At the HISS level, a neutral Te vacancy in Y2Ni2Te (P-6m2) (35-atom cell) shows an average DOS within approximately ±0.4 eV of the Fermi level of 0.608 states/eV per atom.
According to r2SCAN, a Sb dopant on a Ta site in rocksalt tantalum carbide (1/27 substitution) has an average DOS within approximately ±0.4 eV of the Fermi level of 0.260 states/eV per atom.
According to BEEF-vdW, Mn substituting for Ti (3-fold site) in WTiC2 (P31m) (1 in 9) has an average DOS within approximately ±0.4 eV of the Fermi level of 0.465 states/eV per atom.
According to LDA, a neutral Ba monovacancy in tetragonal BaIrNiAs2 (I-4m2) (25-atom cell, μi = μi(pure element)) (remark: doubtful: it includes the strain energy of another functional's geometry) has an E_form of 2.92 eV.
According to SevenNet-0 (machine-learned potential), the neutral C self-interstitial in trigonal Hf5VC2N4 (P3m1) (48-atom cell, μi = μi(pure element)) has an E_form of 2.07 eV.
At the HISS level, the (110) surface of ScSbSe (P4/nmm) (5.4 Å film) shows a calculated E_gap of 0.00 eV.
At the PBEsol level, the neutral Mn self-interstitial in tetragonal MnGaGe (I4/mmm) (supercell of 30 atoms) shows an average DOS within approximately ±0.4 eV of the Fermi level of 0.624 states/eV per atom, a spin polarization around the Fermi energy of -46.02 %, a net μ_spin per cell of 16.61 Bohr magnetons and a largest local spin magnetic moment μ_spin of 1.798 Bohr magnetons.
At the r2SCAN+rVV10 level, the (110) surface of Co3In2O8 (C2/m) (14.8 Å film) shows a calculated E_gap of 0.00 eV.
At the HISS level, a neutral K monovacancy in orthorhombic K2BaCuN6O12 (Fmmm) (supercell of 44 atoms) shows a calculated energy separation between the highest filled and lowest empty states of 0.000 eV, a net μ_spin per cell of 3 Bohr magnetons and a largest local spin magnetic moment μ_spin of 0.767 Bohr magnetons.
According to MACE-MPA-0 (machine-learned potential), trigonal TaTi2SiC4 (P3m1) has a mean atomic volume of 12.7 Å³ per atom.
According to PET-OMat-S (machine-learned potential), a (10-10)-oriented surface of hexagonal Sr5Mg (P-62m) (12.1 Å thick) has a surface formation energy of 0.31 J m⁻².
According to MACE-MPA-0 (machine-learned potential), Mg2Ir3Zn3 (Amm2) (remark: without LO-TO splitting) has a top zone-centre optical mode of 320 cm⁻¹.